Calculated properties

At the HSE06 level, CaCrAs2O7 [P21/c] shows a size of the largest magnetic moment inside any chromium atomic sphere of 3.11 μ_B.

According to HSE06, monoclinic Cl$_6$Cs$_2$Cu$_2$Na [C2/m, No. 12] has a calculated band gap E$_g$ of 0.10 eV.

According to r²SCAN+rVV10, rhombohedral AlCa$_2$Rh [R3m, No. 160] has a volume-normalised absorption cross-section of a small spherical particle in water over 400–700 nm of 31 μm²/μm³ and a volume-normalised absorption cross-section of a small spherical particle in water over 700–1350 nm of 12 μm²/μm³.

According to r²SCAN+rVV10, monoclinic BaCs$_2$Se$_4$Sn$_2$ [C2/m, No. 12] has an electron effective mass m$_n$* (density of states) of 0.57 m_e, an effective DOS N$_c$ (T = 300 K) of 1.1e+19 cm^-3, an E$_{CB2}$ − E$_{CB1}$ of 1.02 eV, a valence-band hole effective mass of 0.66 m_e, a m$_h$* (DOS) of 3.0 m_e and an effective valence band density of states (300 K) of 1.3e+20 cm^-3.

At the r²SCAN+rVV10 shifted to the HSE06 gap level, monoclinic AsSSe [P2$_1$, No. 4] shows a calculated E$_{onset}$ − E$_g$ of 0.33 eV, an energy at which direct absorption first reaches 10 per micrometre of 2.49 eV, a direct optical absorption coefficient α at λ = 589 nm of 0.00 per μm and an ideal solar cell efficiency η (thickness L = 0.5 μm, direct absorption) of 14.2 %.

At the r2SCAN level, cubic GeRuV$_6$ [Pm-3, No. 200] shows a density of electronic states at ε$_F$ of 0.79 per eV per atom.

According to r2SCAN, Pd3Ge [Pnma] has a reflectance at a wavelength of 450 nm of 52 %, a reflectance at a wavelength of 550 nm of 58 %, a reflectance at a wavelength of 633 nm of 59 % and a reflectance at a wavelength of 650 nm of 59 %.

According to r2SCAN, cubic Co$_4$CuFeSe$_8$ [F-43m, No. 216] has a rigidity modulus of 46.1 GPa, a Young's modulus of elasticity of 119 GPa, a Poisson's ratio of 0.29, a density of 6.52 g cm⁻³, a B of 95.0 GPa and a universal anisotropy index A^U of 0.02.

According to r²SCAN+rVV10, triclinic C$_{12}$H$_{12}$N$_2$O$_4$ [P-1, No. 2] has a H–O nearest-neighbor distance of 1.04 angstrom, a H–N nearest-neighbor distance of 1.05 angstrom, a C–H nearest-neighbor distance of 1.07 angstrom, a C–O nearest-neighbor distance of 1.23 angstrom and a C–C nearest-neighbor distance of 1.37 angstrom.

At the r²SCAN+U level, tetragonal CdF$_6$Ni$_2$ [P4$_2$/mnm, No. 136] shows a net spin moment of 0.00 μB/atom.

According to r2SCAN, Ca3PtAl3Sn2 [P-62m] has a platinum 5d occupation number per atom of 9.1, a Pt 5d-band center vs. E$_F$ (occupied states) of -3.34 eV, an aluminum 3p occupation number per atom of 2.4, an Al 3p-band center vs. E$_F$ (occupied states) of -2.92 eV, a tin 5s occupation number per atom of 1.5 and a Sn 5s-band center vs. E$_F$ (occupied states) of -7.21 eV.

According to r2SCAN, YSc2Al [Immm] has a free-carrier plasma frequency of 2.90 eV, an rms Fermi velocity ⟨v_F²⟩^(1/2) of 2.74 ×10⁵ m/s, a ρ$_{0λ}$ product of 17.1 ×10⁻¹⁶ Ω m², a lowest Drude plasma frequency of 2.46 eV, a Drude plasma energy (maximum over directions) of 3.25 eV and a resistivity × MFP along the best axis of 13.4 ×10⁻¹⁶ Ω m².

According to r2SCAN, rhombohedral La$_2$Ni$_3$Rh [R-3m, No. 166] has an electric field gradient (EFG) V$_{zz}$ at lanthanum nuclei of -1.00 ×10²¹ V/m², a η$_Q$(La) of 0.00, a La quadrupolar coupling constant C$_Q$ (absolute value) of 4.96 MHz, a highest La NQR frequency of 1.06 MHz, an electric field gradient (EFG) V$_{zz}$ at nickel nuclei of 3.30 ×10²¹ V/m² and a η$_Q$(Ni) of 0.99.

According to r2SCAN, Ru-99 Mossbauer data on trigonal LaO$_6$RuSc [P312, No. 149] has a Ru isomer shift δ (vs. Ru metal) of 0.29 mm/s, a signed quadrupole coupling constant (QCC) of Ru of 0.15 mm/s, an electric field gradient (EFG) V$_{zz}$ at ruthenium nuclei of 1.97 ×10²¹ V/m² and a η$_Q$(Ru) of 0.00.

According to r²SCAN+rVV10 shifted to the HSE06 gap, triclinic C$_{26}$H$_8$F$_2$N$_4$S$_4$ [P-1, No. 2] has a refractive index in the long-wavelength limit of 2.57, an optical permittivity ε$_{opt}$ of 6.61, a long-wavelength birefringence of 1.068, a 589 nm birefringence of 1.297, an energy at which direct absorption first reaches 1 per micrometre of 0.84 eV and a calculated E$_{onset}$ − E$_g$ of 0.05 eV.

According to r2SCAN, orthorhombic Ni$_6$P$_4$Si$_2$Sr$_3$ [Immm, No. 71] has a Ni–P nearest-neighbor distance of 2.22 angstrom, a Ni–Si nearest-neighbor distance of 2.28 angstrom and a Sr–P nearest-neighbor distance of 3.15 angstrom.